Simulation summary

formula	space group	functional	result
LiCd2La3Pd3	Amm2	PBEsol	average distance from Cd to its 6 nearest neighbors 2.941 Å
CdSnAt$_{4}$	P2$_{1}$/m	r2SCAN+rVV10	average distance from Cd to its 6 nearest neighbors 3.110 Å; average distance from Sn to its 6 nearest neighbors 3.242 Å
MgCdZn$_{4}$O$_{6}$	Cmmm	r2SCAN	average distance from Cd to its 6 nearest neighbors 2.228 Å
SrBaCdPbTe4	P-1	r2SCAN	average distance from Cd to its 6 nearest neighbors 3.219 Å